Simulation summary

Pd (space group Fm-3m), interstitial N, most stable site, N taken from N2 gas by PBEsol on rescaled r2SCAN geometries (remark: the same calculation in r2SCAN missed its lab check on heats of solution; run without spin, though r2SCAN would give the crystal moments) → solution energy (without zero-point energy) 1.11 eV, solution energy (with zero-point energy from r2SCAN) 1.11 eV
single Mo impurity in hydrogenated a-SiC with 42% H, in charge state +1, E_F = (E_VBM + E_CBM)/2, averaged over the most favourable site per cell by HSE06 on r2SCAN geometries (remark: not checked against measurements; the glass is a bond-switching model) → solution energy (against a free Mo atom) -2.06 eV
niobium nitride (Nb₂N) (space group P3̄1m), Al-for-N substitution (Al_N), lowest-energy inequivalent site, rich limits bounded by the elemental phases or spontaneous vacancy formation, competing compounds not considered by RPBE on r2SCAN geometries (remark: not checked against measurements) → solution energy (Nb-rich, Al from bulk Al) 3.43 eV, solution energy (N-rich, Al from bulk Al) 5.87 eV
Os (space group P6₃/mmc), W at a substitutional site (W_Os) by RPBE on r2SCAN geometries (remark: not checked against measurements) → solution energy (against bulk W) -0.32 eV
NiAl intermetallic (space group Pm3̄m), interstitial B (Bᵢ), energetically preferred site, B with 2 Ni and 4 Al neighbors, B₂H₆ as the B source, H₂ released by r2SCAN (remark: not checked against measurements) → solution energy (without zero-point energy) 3.06 eV, solution energy (with zero-point energy) 2.74 eV
cobalt silicide (CoSi₂) (space group Fm3̄m), Li-for-Co substitution (Li_Co) by r2SCAN (remark: not checked against measurements) → solution energy (against bulk Li and bulk Co) 2.30 eV
Pb interstitial in a-Al₂O₃, in charge state +2, E_F = (E_VBM + E_CBM)/2, averaged over the most favourable site per cell by r2SCAN (remark: not checked against measurements; a learned potential made the glass; the glass settled further in some cells) → solution energy (against bulk Pb) 1.90 eV, solution energy (against a free Pb atom) -0.91 eV
a-ZrO₂, one Ne atom, most stable location in one simulation box, center-to-nearest-atom distance in undisturbed glass: 2.37 Å, shortest contact: Ne···O 2.44 Å by rev-vdW-DF2 on r2SCAN+rVV10 geometries (remark: not checked against measurements; a learned potential made the glass) → solution energy (from the free gas, negative if bound) 0.40 eV
porous organosilicate glass (SiCOH) with a CH3:Si ratio of 2:3 (Si₂₇C₁₈O₄₅H₅₄ model), one H2O molecule, most stable location in one simulation box, center-to-nearest-atom distance in undisturbed glass: 2.34 Å, shortest contact: H···O 1.99 Å by r2SCAN on r2SCAN+rVV10 geometries (remark: not checked against measurements; the glass is a bond-switching model) → solution energy (from the free gas, negative if bound) -0.38 eV
amorphous silicon oxycarbide with 9% C and no H (modelled as Si42C10O64), one HF molecule, at one cell's lowest site, centred 2.62 Å from the nearest atom of the undisturbed glass, closest contact H to O 1.69 Å by rev-vdW-DF2 on r2SCAN+rVV10 geometries (remark: not checked against measurements; the glass is a bond-switching model; for the intact gas, which may also react with the glass) → solution energy (from the free gas, negative if bound) -0.52 eV
interstitial Zn atom in amorphous SiOC with 9% C and no H, in charge state +2, E_F = (E_VBM + E_CBM)/2, averaged over the most favourable site per cell by HSE06 on r2SCAN geometries (remark: not checked against measurements; the glass is a bond-switching model) → solution energy (against a free Zn atom) 1.37 eV
Cu interstitial in a-Sc₂O₃, in charge state -1, E_F = (E_VBM + E_CBM)/2, averaged over the most favourable site per cell by r2SCAN+rVV10 on r2SCAN geometries (remark: not checked against measurements; a learned potential made the glass) → solution energy (against bulk Cu) 3.28 eV, solution energy (against a free Cu atom) -0.85 eV
molybdenum carbide (MoC) (space group P6̄m2), Co-for-C substitution (Co_C), element-rich limits at μ_i = μ_i(pure element) or where a vacancy formation energy reaches zero, other compounds neglected by optB86b-vdW on r2SCAN geometries (remark: not checked against measurements) → solution energy (Mo-rich, Co from bulk Co) 4.36 eV, solution energy (C-rich, Co from bulk Co) 4.81 eV
Sb interstitial in a-Al₂O₃, total cell charge 0, mean over cells of the lowest-energy site by DD-PBE0 on r2SCAN geometries (remark: not checked against measurements; a learned potential made the glass) → solution energy (against a free Sb atom) 1.06 eV
cobalt silicide (CoSi) (space group P2₁3), interstitial O (Oᵢ), most favorable position, O surrounded by 2 Si and 2 Co atoms, with respect to O in gaseous O₂ by PBEsol on rescaled r2SCAN geometries (remark: not checked against measurements) → solution energy (without zero-point energy) 1.17 eV, solution energy (with zero-point energy from r2SCAN) 1.24 eV
Si₄₀O₄₀N₁₈C₁₀H₁₄ model of amorphous SiOCN with 11 at.% hydrogen, one Ar atom, most stable location in one simulation box, center-to-nearest-atom distance in undisturbed glass: 2.72 Å, shortest contact: Ar···H 2.73 Å by r2SCAN on r2SCAN+rVV10 geometries (remark: not checked against measurements; the glass is a bond-switching model) → solution energy (from the free gas, negative if bound) -0.09 eV
Cu interstitial in a-Mo₂C, atom relaxed after insertion at the largest voids, unweighted mean over sites by PBEsol on r2SCAN geometries (remark: not checked against measurements; a learned potential made the glass) → solution energy (against bulk Cu) 1.10 eV
hydrogenated amorphous silicon carbide (SiC:H) with 42% H (modelled as Si40C44H60), one H2O molecule, at one cell's lowest site, centred 2.52 Å from the nearest atom of the undisturbed glass, closest contact H to H 1.72 Å by r2SCAN on r2SCAN+rVV10 geometries (remark: not checked against measurements; the glass is a bond-switching model) → solution energy (from the free gas, negative if bound) -0.25 eV
titanium aluminum nitride (TiAlN₂) (space group I4₁/amd), interstitial W (Wᵢ), ordered phase of the alloy by PBEsol on r2SCAN geometries (remark: not checked against measurements; it pushes an atom of Al off its site) → solution energy (against bulk W) 10.07 eV
hydrogenated amorphous silicon carbon nitride (SiCN:H) with 39 at.% H (model composition Si₃₆N₂₂C₂₈H₅₄), one H2 molecule, at the minimum-energy site of one simulation cell, centre 2.32 Å from the closest atom of the guest-free glass, closest contact H···H = 2.29 Å by PBE0-D3(BJ) on r2SCAN+rVV10 geometries (remark: not checked against measurements; the glass is a bond-switching model) → solution energy (from the free gas, negative if bound) -0.13 eV
TiSi2 (space group Fddd), Ni on Ti's site, rich limits set by the pure elements or spontaneous vacancies, ignoring other compounds by RPBE on r2SCAN geometries (remark: not checked against measurements) → solution energy (Ti-rich, Ni from bulk Ni) 1.97 eV, solution energy (Si-rich, Ni from bulk Ni) 0.42 eV
an extra Zn atom in hydrogenated amorphous silicon carbonitride (SiCN:H) with 21% H, charge +2, Fermi level at mid-gap, mean over cells' lowest sites by HSE06 on r2SCAN geometries (remark: not checked against measurements; the glass is a bond-switching model; the guest binds to a flaw of the glass in some cells; the glass settled further in some cells) → solution energy (against a free Zn atom) 0.36 eV
Ru (space group P6₃/mmc), interstitial F (Fᵢ), most favorable position, F 4-fold coordinated by Ru, with respect to F in gaseous F₂ by PBEsol on rescaled r2SCAN geometries (remark: not checked against measurements) → solution energy (without zero-point energy) 3.60 eV, solution energy (with zero-point energy from r2SCAN) 3.67 eV
single Mo atom inserted into an amorphous SiN:H network with 20 at.% H, in charge state +4, E_F = (E_VBM + E_CBM)/2, averaged over the most favourable site per cell by PBEsol on r2SCAN geometries (remark: not checked against measurements; the glass is a bond-switching model; charge or spin leaves the guest in some cells) → solution energy (against bulk Mo) 8.24 eV, solution energy (against a free Mo atom) 1.12 eV